{"formula": "Fe3Sn", "sg": "P63/mmc", "case": "(10-10) surface, 4.6 Å film", "xc": "HSE06", "average DOS within approximately ±0.2 eV of the Fermi level [states/eV per atom]": 0.323, "spin polarization ratio near the Fermi energy [%]": -24.59, "largest single-site spin moment (m_max) [Bohr magnetons]": 3.031}
{"formula": "WPt3Ni", "sg": "C2/c", "case": "(010) surface, 13.7 Å film", "xc": "r2SCAN", "average DOS within approximately ±0.2 eV of the Fermi level [states/eV per atom]": 0.848}
{"formula": "Ta3Cr", "sg": "P4/mmm", "case": "(110) surface, 8.9 Å film", "xc": "MS0", "average DOS within approximately ±0.2 eV of the Fermi level [states/eV per atom]": 0.915}
{"formula": "B3 C1 V3 (001) surface", "sg": "Cmcm", "case": "film 7.4 angstroms in thickness", "xc": "HSEsol", "average DOS within approximately ±0.2 eV of the Fermi level [states/eV per atom]": 0.338}
{"formula": "B1 Ru1 (010) surface", "sg": "Immm", "case": "film 12.3 angstroms in thickness", "xc": "PBEsol", "average DOS within approximately ±0.2 eV of the Fermi level [states/eV per atom]": 0.483}
{"formula": "Rh1 Ru1 Ti1 Zn1 (110) surface", "sg": "F-43m", "case": "film 6.4 angstroms in thickness", "xc": "HSE06", "average DOS within approximately ±0.2 eV of the Fermi level [states/eV per atom]": 0.374}
{"formula": "NbRh3", "sg": "Pm-3m", "case": "(111) surface, 11.1 Å film", "xc": "PBEsol", "average DOS within approximately ±0.2 eV of the Fermi level [states/eV per atom]": 0.873}
{"formula": "LaPd4Ge2", "sg": "P42/mnm", "case": "(001) surface, 7.9 Å film", "xc": "HSE06", "average DOS within approximately ±0.2 eV of the Fermi level [states/eV per atom]": 0.634}
{"formula": "Ca5PdAu4", "sg": "P4/mmm", "case": "(110) surface, 10.0 Å film", "xc": "LDA", "average DOS within approximately ±0.2 eV of the Fermi level [states/eV per atom]": 0.564}
{"formula": "Co1 Cu2 Pt3 (110) surface", "sg": "Pmm2", "case": "film 4.3 angstroms in thickness", "xc": "PBEsol", "average DOS within approximately ±0.2 eV of the Fermi level [states/eV per atom]": 1.267, "largest single-site spin moment (m_max) [Bohr magnetons]": 2.007}
{"formula": "Mo1 V6", "case": "(100) film, ~9 Å thick ({332} of the parent cubic lattice), outermost V replaced by Ti", "xc": "r2SCAN", "average DOS within approximately ±0.2 eV of the Fermi level [states/eV per atom]": 1.511}
{"formula": "Pd2 Pt8 Rh1 (100) surface", "sg": "C2/m", "case": "film 13.6 angstroms in thickness", "xc": "r2SCAN", "average DOS within approximately ±0.2 eV of the Fermi level [states/eV per atom]": 1.707}
{"formula": "Al1 La2 Si1", "case": "(110) film, ≈10-Å-thick layer with the outermost La substituted by Ce, indices in the ordered crystal's lattice basis", "xc": "PBEsol", "average DOS within approximately ±0.2 eV of the Fermi level [states/eV per atom]": 1.478, "spin polarization ratio near the Fermi energy [%]": 47.04, "largest single-site spin moment (m_max) [Bohr magnetons]": 0.882}
{"formula": "W2MoSiC4", "sg": "P3m1", "xc": "mTASK", "average DOS within approximately ±0.2 eV of the Fermi level [states/eV per atom]": 0.410}
{"formula": "Zr4CSb2As", "case": "(11-20) film, about 7 Å thick, with P for the outermost Sb", "xc": "r2SCAN", "average DOS within approximately ±0.2 eV of the Fermi level [states/eV per atom]": 0.629}
{"formula": "S3 Sc2 Y1", "sg": "P-3m1", "xc": "r2SCAN+SOC", "average DOS within approximately ±0.2 eV of the Fermi level [states/eV per atom]": 0.473}